| compound | symmetry | case | theory | Bader charge of the Bi atom (defect charge 0) [e] | Bader charge of the Bi atom (defect charge -1) [e] |
|---|---|---|---|---|---|
| ordered GeSe0.75S0.25 | P-1, No. 2 | Bi_{Se}, an ordered alloy, on the 2i site with 3 Ge neighbours at a mean 2.57 Å | r2SCAN+rVV10 | 0.01 | -0.11 |